First-principles data

Compound & Space group & Case & Method & Calculated band gap [eV] \\
\hline
InAlO3 & R-3 & - & LDA & 2.59 \\
rubidium calcium chloride RbCaCl$_3$ & Pm$\bar{3}$m, no. 221 & - & GW (G0W0@PBE) & 7.62 \\
zirconium chloride ZrCl$_4$ & P2/c, no. 13 & -4.5% strain along the [010] axis, no transverse cell relaxation & PBE0@PBE & 5.76 \\
ordered Cd$_{0.5}$Zn$_{0.5}$P$_2$ & F222, no. 22 & lattice parameters set to CdZnAs$_4$ values & PBE & 0.32 \\